Rb2PdO2 (Cmc2_1, no. 36), (010) surface, 5.6 Å slab by HSE06 hybrid DFT => ionization energy 1.84 eV
Bi2InS4Cl (C2/m), (010) surface, 9.7 Å film by mBEEF => ionization energy 6.22 eV
BeCN2, thin film exposing the (100) face, ca. 9 Å thick, in the ordered crystal's own setting, outermost C sites occupied by Si by DFT-LDA => ionization energy 5.32 eV
Sb6S4Se2Te3 (Cm), sheet, 1 layer by r2SCAN+rVV10 (remark: doubtful) => ionization energy 5.15 eV
Na5Cl4Br (C2/m), (110) surface, 7.6 Å film by r2SCAN meta-GGA => ionization energy 6.66 eV
AgIn2PSe2 (I-4m2, no. 119), (100) surface, 8.4 Å slab by HSE06 hybrid DFT => ionization energy 4.99 eV
TlHBr2, thin film exposing the (100) face, ca. 7 Å thick, in the ordered crystal's own setting, outermost Br sites occupied by I by WC => ionization energy 5.79 eV
ScBiS2 (C2/c, no. 15), (010) surface, 5.5 Å slab by AM05 => ionization energy 4.35 eV
CaHOF (Pmn2_1, no. 31), (100) surface, 5.3 Å slab by r2SCAN meta-GGA => ionization energy 5.35 eV
HfZrS2Se2, Te dopant on a S site (TeS) (next to 2 Hf and 1 Zr) in a sheet, 1 of 12 replaced by EV93 => ionization energy 5.55 eV
WMoSe2Te2, isolated sheet by HSE06 hybrid DFT => ionization energy 5.26 eV
SrCaGe (F-43m, no. 216), (110) surface, 10.4 Å slab by r2SCAN meta-GGA => ionization energy 3.10 eV
Mo2S2SeTe (Cm, no. 8), isolated sheet, 2-layer slab by HSEsol (remark: doubtful) => ionization energy 6.08 eV
TlCuZrSe3 (Cmcm, no. 63), (110) surface, 7.4 Å slab by GGA-PBEsol => ionization energy 5.17 eV
HgZnSeTe (Pmn2_1, no. 31), (100) surface, 6.4 Å slab by HSE06 hybrid DFT => ionization energy 5.79 eV
Ag3AsSe4 (Pmn2_1, no. 31), (100) surface, 15.9 Å slab by revTPSS => ionization energy 5.11 eV